Relaxed structures from a DFT study of CoCp2 adsorbed on Si0.5Ge0.5(100)-(2×1), with one Cl on each dimer atom

They can include metastable forms and reference structures, such as a clean host or a free molecule. Learned potentials proposed many of the starting structures, and made any amorphous part.

A slab (C10Cl8CoGe28H26Si28, net moment 1 μB), relaxed in r2SCAN+rVV10 with the first 32 atoms held:
101
Lattice="11.0667 0 0 0 11.0667 0 0 0 32" pbc="T T F"
H 3.596 0.844 5.008
H 9.13 0.837 5.006
H 4.705 1.918 5.013
H 10.255 1.961 5.027
H 0.814 3.579 5.035
H 6.37 3.603 5.013
H 1.926 4.693 5.019
H 7.489 4.716 5.039
H 9.122 6.337 5.039
H 3.593 6.367 5
H 4.722 7.495 5.027
H 10.248 7.492 5.04
H 0.82 9.111 5.042
H 6.348 9.117 5.04
H 1.931 10.231 5.012
H 7.464 10.232 5.009
Ge 2.767 0 5.954
Ge 8.3 0 5.954
Si 0 2.767 5.954
Ge 5.533 2.767 5.954
Ge 2.767 5.533 5.954
Si 8.3 5.533 5.954
Si 0 8.3 5.954
Si 5.533 8.3 5.954
Si 1.383 1.383 7.337
Ge 6.917 1.383 7.337
Si 4.15 4.15 7.337
Ge 9.683 4.15 7.337
Si 1.383 6.917 7.337
Si 6.917 6.917 7.337
Ge 4.15 9.683 7.337
Ge 9.683 9.683 7.337
Si 2.726 2.803 8.666
Si 0.046 5.514 8.696
Ge 5.538 5.533 8.713
Ge 2.75 8.284 8.732
Si 8.261 8.298 8.681
Si 5.544 11.05 8.709
Ge 0.002 0.043 8.753
Ge 8.329 2.745 8.777
Ge 4.113 1.383 9.991
Ge 9.661 6.894 9.992
Si 1.367 4.127 10.116
Si 6.936 4.167 10.059
Si 1.399 9.705 10.058
Si 9.713 1.398 10.207
Ge 4.165 6.924 10.198
Ge 6.904 9.665 10.151
Ge 5.537 2.783 11.356
Si 8.277 5.536 11.365
Ge 11.06 8.323 11.356
Si 2.762 11.057 11.365
Si 0.032 2.762 11.552
Ge 2.733 5.496 11.576
Si 5.537 8.306 11.619
Ge 8.339 11.059 11.602
Si 1.423 1.292 12.812
Ge 9.655 4.223 12.846
Si 6.965 6.84 12.834
Si 4.101 9.769 12.828
Ge 6.833 1.416 12.909
Ge 4.226 4.116 12.922
Ge 1.301 6.96 12.907
Si 9.784 9.637 12.883
Ge 8.836 7.76 14.027
Si 4.992 0.467 14.066
Ge 3.26 2.196 14.068
Ge 7.754 3.33 14.103
Si 6.045 5.098 14.102
Si 10.558 6.024 14.111
Ge 2.243 8.888 14.065
Si 0.484 10.609 14.06
Cl 11.029 0.075 15.988
Cl 5.544 5.637 16.032
Cl 5.461 11.051 16.021
Cl 2.743 2.659 16.133
Cl 11.016 5.528 16.054
Cl 8.32 8.252 16.099
Cl 2.764 8.418 16.136
Cl 8.247 2.84 16.174
H 8.055 10.875 17.139
H 5.737 8.517 17.233
C 8.071 10.923 18.215
C 5.731 8.547 18.31
H 6.528 1.403 18.662
H 9.614 9.393 18.737
H 7.303 7.048 18.837
H 4.181 10.088 18.751
C 7.269 0.708 19.023
C 4.9 9.372 19.116
C 8.908 10.139 19.068
C 6.559 7.757 19.167
Co 6.911 9.773 19.458
C 7.558 0.401 20.381
C 8.589 10.471 20.408
C 6.274 8.129 20.503
C 5.262 9.145 20.472
H 7.082 0.839 21.245
H 4.851 9.652 21.332
H 9.014 10.024 21.293
H 6.761 7.749 21.388

A slab (C10Cl8CoGe28H26Si28, net moment 1 μB), relaxed in r2SCAN+rVV10 with the first 32 atoms held:
101
Lattice="11.0667 0 0 0 11.0667 0 0 0 32" pbc="T T F"
H 3.596 0.844 5.008
H 9.13 0.837 5.006
H 4.705 1.918 5.013
H 10.255 1.961 5.027
H 0.814 3.579 5.035
H 6.37 3.603 5.013
H 1.926 4.693 5.019
H 7.489 4.716 5.039
H 9.122 6.337 5.039
H 3.593 6.367 5
H 4.722 7.495 5.027
H 10.248 7.492 5.04
H 0.82 9.111 5.042
H 6.348 9.117 5.04
H 1.931 10.231 5.012
H 7.464 10.232 5.009
Ge 2.767 0 5.954
Ge 8.3 0 5.954
Si 0 2.767 5.954
Ge 5.533 2.767 5.954
Ge 2.767 5.533 5.954
Si 8.3 5.533 5.954
Si 0 8.3 5.954
Si 5.533 8.3 5.954
Si 1.383 1.383 7.337
Ge 6.917 1.383 7.337
Si 4.15 4.15 7.337
Ge 9.683 4.15 7.337
Si 1.383 6.917 7.337
Si 6.917 6.917 7.337
Ge 4.15 9.683 7.337
Ge 9.683 9.683 7.337
Si 2.727 2.803 8.666
Si 0.047 5.515 8.692
Ge 5.538 5.532 8.716
Ge 2.75 8.283 8.732
Si 8.26 8.3 8.68
Si 5.544 11.051 8.707
Ge 0.002 0.043 8.756
Ge 8.327 2.746 8.777
Ge 4.114 1.382 9.991
Ge 9.665 6.897 9.985
Si 1.366 4.128 10.113
Si 6.937 4.167 10.065
Si 1.399 9.701 10.06
Si 9.711 1.401 10.21
Ge 4.163 6.926 10.201
Ge 6.904 9.67 10.15
Ge 5.538 2.777 11.363
Si 8.287 5.541 11.359
Ge 11.053 8.325 11.357
Si 2.769 11.048 11.363
Si 0.032 2.767 11.551
Ge 2.724 5.499 11.577
Si 5.536 8.313 11.617
Ge 8.337 11.062 11.608
Si 1.421 1.284 12.794
Si 6.978 6.856 12.815
Si 4.106 9.77 12.842
Ge 6.828 1.411 12.924
Ge 4.219 4.117 12.921
Ge 9.661 4.234 12.851
Ge 1.29 6.963 12.911
Si 9.779 9.637 12.886
Ge 3.26 2.178 14.043
Si 5.002 0.453 14.106
Ge 7.756 3.337 14.095
Si 6.055 5.11 14.061
Si 10.542 6.043 14.125
Ge 8.815 7.784 14.059
Ge 2.239 8.889 14.065
Si 0.48 10.613 14.058
Cl 11.021 0.089 15.975
Cl 5.582 5.705 15.989
Cl 2.645 2.646 16.096
Cl 11.011 5.544 16.071
Cl 8.254 8.318 16.096
Cl 2.737 8.401 16.14
Cl 5.467 11.049 16.061
Cl 8.229 2.901 16.184
H 2.962 5.36 17.074
H 5.263 3.087 17.259
C 2.906 5.433 18.148
C 5.26 3.123 18.335
H 4.404 7.022 18.613
H 1.376 3.886 18.655
H 6.771 4.705 18.771
H 3.718 1.598 18.861
C 2.057 4.653 18.989
C 3.665 6.318 18.965
C 6.065 3.978 19.141
C 4.444 2.326 19.191
Co 4.047 4.338 19.446
C 2.333 5.014 20.332
C 3.338 6.038 20.317
C 4.7 2.728 20.526
C 5.697 3.759 20.494
H 1.891 4.576 21.213
H 3.776 6.503 21.187
H 4.209 2.352 21.41
H 6.086 4.286 21.352
